Simulation summary

Q: What does transition-state theory on rev-vdW-DF2//r2SCAN+rVV10 (no better than guessing on published processes) give for the initial uptake of bis(ethylcyclopentadienyl)ruthenium after the inhibitor aniline (100 Pa; a full layer wherever it stays) on Cu2O(100) with 5.6 bridging OH per nm² (a model of copper's native oxide) versus methylated amorphous SiO2 (a model of SiOCH), with 2.8 Si-CH3 and 1.4 OH per nm² (precursor at 10 Pa) (remark: this method missed its lab check on sticking probabilities; first steps on ideal surfaces, not a film's selectivity; one patch of a glass that a learned potential made; the slab may have a lower form; this approach missed its lab check on selectivity; uptake on SiOCH is rough; uptake on oxidised Cu is rough)?
A: The log10 of the uptake rate on oxidised Cu over that on SiOCH at 250 °C is -13.8 and the log10 of the uptake rate on oxidised Cu over that on SiOCH at 350 °C is -12.1.